First-principles data

Crystal  Symmetry  Functional  Remark  CBM effective mass [m0]
Ba2CaAl2As4  C2/m, No. 12  HLE17  -  0.36
Rb4SnPbAs4  I222, No. 23  DFT (r2SCAN)  doubtful  0.23